B19 TiPt, Ti_Pt[0] center, 32-atom simulation cell by DFT (r2SCAN) → D(E) averaged from about 0.4 eV below to about 0.4 eV above EF 0.869 states/eV per atom
Ga2AlP3 [P-1, No. 2], V_P[0] center (next to 3 Ga and 1 P), 24-atom supercell, referenced to the pure elements by PBE+D3(BJ) (remark: doubtful: it includes the strain energy of another functional's geometry) → E_f 2.50 eV
CsCl-type AlRu by r2SCAN+rVV10 → D(E) averaged from about 0.4 eV below to about 0.4 eV above EF 0.703 states/eV per atom
Sr2NI [R-3m, No. 166], (11-20)-oriented surface, 5.9 Å thick film by DFT (PBEsol) → valence band maximum below the vacuum level 2.82 eV